Computed values

[rMS-RPBEl] SrPt2SnAs (space group P21/m): N(E) within ~0.2 eV of EF = 0.448 states/eV per atom
[HSE] In3Al2N4As (11-20) surface (space group R3m), 5.3 Å film (remark: doubtful: it includes the strain energy of another functional's geometry): surface energy = 1.1 J/m2
[HSE] Pd3In (space group Pm-3m), Pt on the In site (Pt_In), 25% Pt: N(E) within ~0.4 eV of EF = 0.588 states/eV per atom
[r2SCAN+SOC] Y2RhSn (space group P21/m): N(E) within ~0.2 eV of EF = 0.444 states/eV per atom